With r²SCAN+rVV10, we obtain for P-3m1 La2O2Se(01-11) covered by Pm-3m YbPd(110) a shortest interfacial contact distance of 2.26 angstrom and an interface dipole Δ of 0.99 eV.
Calculations on P-4m2 InGaSb2(001) [zincblende (100)] on F-43m GaSb(100), fit 2 with r²SCAN+rVV10 (remark: not checked against measurements) yield a VBM of InGaSb2 relative to GaSb of 0.06 eV and a CBM of InGaSb2 relative to GaSb of -0.38 eV.
Calculations on P-3c1 Mg4Ta2O9(0001) covered by P63/mmc C(0001) with r²SCAN+rVV10 (remark: this method failed a lab check: work of separation) yield an interfacial work of separation of 0.43 J m⁻².
With r²SCAN+rVV10 with HSE06 band edges, we obtain for a film of P-3m1 Ni2In3(01-11) on F-43m TmNiSb(110) (remark: this method failed a lab check: a barrier's change between two metals on one substrate; 4f levels left out) an n-type Schottky barrier of 0.13 eV and a p-type Schottky barrier of 0.26 eV.